Calculated properties

MACE-MPA-0 (machine-learned potential) run on lithium bismuth zirconium oxide (LiBiZr2O6) in R3 finished: ΔH_f = -2.7 eV atom⁻¹
PET-OMat-S (machine-learned potential) run on Cu-Ta-Co compound Cu2TaCo3 in Cm finished: frequency of the lowest Γ-point optical mode (negative values denote imaginary frequencies) = 85.61 1/cm